compound  symmetry  case  functional  remark  result
amorphous Si3N4 with 4.3 NH2 and 4.3 NH per nm²  -  Cl atom (bonded to Si; accepting an H bond from N) of intact adsorbed SiH2Cl2, coverage 0.86 per nm²  r2SCAN on r2SCAN+rVV10 geometries  one small patch, and a learned potential made the glass; the surface is metastable, as it has a lower form  atoms-in-molecules (AIM) charge on Cl in the ground state -0.78 e; q$_{Bader}$(Cl) with the core hole (hole charge included) 0.00 e; increase in the adsorbate's Bader electron population with the core hole (an overestimate of the charge transfer) 0.12
regular-density glassy SiO$_2$ (structure created by bond switching)  -  one triplet O2 molecule, passing through one cell's bottleneck ring (7 Si, 7 O), centered 2.46 Å from the nearest glass atom before insertion, nearest contact O···O = 2.52 Å  transition-state theory on r2SCAN+rVV10  this method missed its lab check on average over such films; the glass is a bond-switching model; the search can miss sites where the gas takes an electron or reacts; uncertain by an order of magnitude or more; this model of silica is too open, and so too permeable  log₁₀ gas permeability in mol·m/(m²·s·Pa), that cell, dilute limit, 25 °C -23.2; log₁₀ gas permeability in mol·m/(m²·s·Pa), that cell, dilute limit, 200 °C -20.3; log₁₀ gas permeability in mol·m/(m²·s·Pa), that cell, dilute limit, 400 °C -18.8; log₁₀ gas permeability in mol·m/(m²·s·Pa), that cell, dilute limit, 900 °C -17.1
isolated Rh adatom on Ru(0001)  -  -  DFT (PBEsol)  the same calculation in r2SCAN+rVV10 missed its lab check on barriers  lowest hopping diffusion barrier 0.411 eV
monoclinic hafnium oxide  -  Cu incorporated on the Hf sublattice, total spin moment of 2 μB in the -1 charge state and 1 μB in the -2 charge state, with a metastable structure in the -2 charge state  HISS  the spin is unsure; such values missed their lab check  emission FWHM at 0 K for electron capture in charge state -1 0.55 eV
amorphous InGaZnO$_4$  -  O atom (bonded to 1 In and 2 Zn; 3.77 Å from the defect) at an O vacancy holding two H (charge +2; as one H on metal and a hydroxyl; the missing O was bonded to 3 In; nearest metals In at 2.0 Å, In at 2.1 Å, In at 2.3 Å, Zn at 3.1 Å and In at 3.2 Å)  r2SCAN meta-GGA  not checked against measurements; a learned potential made the glass; without the cell's charged background, about 0.2 eV higher per unit of positive charge; with the core hole its sign may differ  O 1s XPS binding energy shift (initial-state approximation) referenced to the mean of all O sites in the defect-free film -0.32 eV; O 1s BE shift (initial state only, same atom, defective minus pristine) 0.20 eV
bare W(110)  -  reaction MoF6 → MoF5* + F* at a full inhibitor layer of pyridine (bound by pyridine → C5H4N* + ½ H2; 4.7 per nm²), less one molecule per cell,, 1.48 nm² cell, gas at 10 Pa  transition-state theory on optB88-vdW//r2SCAN+rVV10  not checked against measurements; from a constrained structure, not a true saddle; the adsorbed precursor is ionized, so this holds only at about one per cell; the inhibitors move aside, over an unknown barrier; the rate leaves out the wait in a deeper state, so may be far too fast; the top may be a constrained point on the way into the layer; with estimated vibrations  log10 of the forward rate constant from the adsorbed state (s⁻¹) at 400 °C 12.3
gas-phase reaction Ru(EtCp)(dmpd) + Si(OH)(NH2)3 → Ru(OSi(NH2)3)(dmpd) + EtCpH  -  second reactant: a molecular model of a silanol on nitride; surface modeled: silicon nitride; EtCpH: 1-ethylcyclopentadiene, dmpd: 2,4-dimethylpentadienyl  transition-state theory with Eckart tunneling on ωB97M-V//ωB97X-D3(BJ)  not checked against measurements; another of the model's groups binds in the highest saddle, which may lie too low; part of the path wasn't followed, so the barrier may be higher  log10 of the high-pressure-limit rate constant (cm³ molecule⁻¹ s⁻¹) at 100 °C -35.5; log10 of the high-pressure-limit rate constant (cm³ molecule⁻¹ s⁻¹) at 200 °C -31.6; log10 of the high-pressure-limit rate constant (cm³ molecule⁻¹ s⁻¹) at 300 °C -29.1; log10 of the high-pressure-limit rate constant (cm³ molecule⁻¹ s⁻¹) at 400 °C -27.3
bare α-Al2O3(0001)  -  ligand transfer O* + MoF6 → O-MoF5* + F*, which hands F to a top Al atom (originally bonded to 3 O), 1.37 nm² cell  RPBE//r2SCAN+rVV10  not checked against measurements  adsorption energy of the reactant in the initial state, negative when bound -1.14 eV
adsorbate-free Rh(111)  -  surface Rh atom (bonded to 9 Rh, and to Cl of the adsorbate; level with the adsorbate-free surface's top heavy atom; one of 3 alike) beside reacted ClF3 (split into Cl (on Rh) and 3 × F (on Rh)), coverage 1.01 × 10¹⁴ cm⁻²  PBEsol ΔSCF on r2SCAN+rVV10 geometries  its lab check passed, but had no case like this; other products may be lower  Rh 3d5/2 core-level binding energy relative to E$_F$ (calibrated against one experimental peak) 306.86 eV; Rh 3d5/2 binding energy shift relative to the substrate peak -0.36 eV
H-terminated Si(001)-(2×1) apart from the reaction site, with one C atom in the nearest equivalent top-layer site not bonded to the reaction site  -  reaction SiHCl3(g) → SiHCl2* + Cl* (dissociative adsorption) at the two atoms of one dimer (bare Si and bare Si), 2.36 nm² simulation cell  rev-vdW-DF2//r2SCAN+rVV10  r2SCAN+rVV10 missed its lab check on barriers  activation energy with respect to the adsorbed reactant 0.27 eV; transition state energy with respect to the isolated reactants -0.17 eV; backward reaction barrier 2.14 eV; max(E$_j$ − E$_i$) over all states i and later states j of the reaction path 0.27 eV
GaN (11-20) surface, otherwise clean  -  reaction C2H5* + H* → C2H6(g) (recombinative desorption) at two bonded surface atoms (Ga-C2H5 and N-H), 1.14 nm² simulation cell  r2SCAN+rVV10  -  ZPE contribution to the activation energy -0.14 eV; ZPE(separated products) − ZPE(initial state) -0.04 eV
half-Heusler MgPdSb  F-43m  no grain boundaries, completely diffuse surface scattering, orientation average  r2SCAN + a Boltzmann size-effect model  not checked against measurements; its bulk resistivity comes from a calculation that missed its lab check  line resistivity at 295 K (5 nm CD, aspect ratio 1) 32.6 uOhm cm; line resistivity at 295 K (10 nm CD, aspect ratio 1) 21.3 uOhm cm; line resistivity at 295 K (20 nm CD, aspect ratio 1) 15.6 uOhm cm; line resistivity at 295 K (50 nm CD, aspect ratio 1) 12.2 uOhm cm
the reaction CH2C(O)CHC(C)O* + O* → CHC(O)CHC(C)O* + OH* on Mo(111)  -  -  optB88-vdW//rev-vdW-DF2  not checked against measurements  reaction energy with each species adsorbed separately 0.72 eV
BH$_2$_ads on nickel (111)  -  -  r2SCAN+rVV10//rev-vdW-DF2  the same calculation in rev-vdW-DF2 missed its lab check  E$_f$ (vs. BH$_3$(g), H$_2$(g)) -1.86 eV
dissociation of SnFI$_2$⁻ into SnI$_2$ and F⁻ in the gas phase  -  -  ωB97M-V//ωB97X-D3(BJ)  not checked against measurements  ΔE$_{diss}$(0 K) 3.81 eV
electron-attachment-induced CO loss from gas-phase W(CO)$_4$ giving W(CO)$_3$⁻  -  -  ωB97M-V//ωB97X-D3(BJ)  not checked against measurements  thermochemical threshold at 0 K 0.13 eV